Formula; Symmetry; Theory; Result
intermetallic Nb15W; Cmmm; r²SCAN; "average QTAIM atomic volume of Nb 17.6 Å³; average QTAIM atomic volume of W 21.5 Å³"
intermetallic LaYAl; I4mm; r²SCAN; "average QTAIM atomic volume of La 30.7 Å³; average QTAIM atomic volume of Y 25.5 Å³; average QTAIM atomic volume of Al 31.8 Å³"
Sc2RuBi; P4/mmm; r²SCAN; "average QTAIM atomic volume of Sc 12.1 Å³; average QTAIM atomic volume of Ru 26.6 Å³; average QTAIM atomic volume of Bi 33.9 Å³"
FeGa2Se3S; P1; r²SCAN; "average QTAIM atomic volume of Fe 14.5 Å³; average QTAIM atomic volume of Ga 14.1 Å³; average QTAIM atomic volume of Se 31.4 Å³; average QTAIM atomic volume of S 28.4 Å³"
intermetallic V8Cr2Mn; C2/m; r²SCAN; "average QTAIM atomic volume of V 11.9 Å³; average QTAIM atomic volume of Cr 14.0 Å³; average QTAIM atomic volume of Mn 15.4 Å³"
LaCu2AsN; Cmcm; r²SCAN; "average QTAIM atomic volume of La 19.4 Å³; average QTAIM atomic volume of Cu 12.5 Å³; average QTAIM atomic volume of As 20.6 Å³; average QTAIM atomic volume of N 13.2 Å³"
intermetallic BaY2Ni4Ga2; C2/m; r²SCAN; "average QTAIM atomic volume of Ba 25.5 Å³; average QTAIM atomic volume of Y 17.0 Å³; average QTAIM atomic volume of Ni 18.1 Å³; average QTAIM atomic volume of Ga 20.0 Å³"
CsRbPdSe2; Imm2; r2SCAN+rVV10; "average QTAIM atomic volume of Cs 35.0 Å³; average QTAIM atomic volume of Rb 28.5 Å³; average QTAIM atomic volume of Pd 22.7 Å³; average QTAIM atomic volume of Se 32.9 Å³"
intermetallic Mg2Ag7Zn2; Imm2; r²SCAN; "average QTAIM atomic volume of Mg 6.1 Å³; average QTAIM atomic volume of Ag 21.2 Å³; average QTAIM atomic volume of Zn 14.7 Å³"
Cs2KCuCl6 (cesium potassium copper chloride); Fm-3m; r2SCAN+rVV10; "average QTAIM atomic volume of Cs 38.4 Å³; average QTAIM atomic volume of K 18.8 Å³; average QTAIM atomic volume of Cu 9.2 Å³; average QTAIM atomic volume of Cl 31.3 Å³"
LiAc4CuO8 (lithium actinium copper oxide); Cmmm; r²SCAN; "average QTAIM atomic volume of Li 4.2 Å³; average QTAIM atomic volume of Cu 11.9 Å³; average QTAIM atomic volume of Ac 21.5 Å³; average QTAIM atomic volume of O 15.1 Å³"
LaCuGe (lanthanum copper germanide); P6_3/mmc; r²SCAN; "average QTAIM atomic volume of La 22.4 Å³; average QTAIM atomic volume of Cu 17.8 Å³; average QTAIM atomic volume of Ge 25.9 Å³"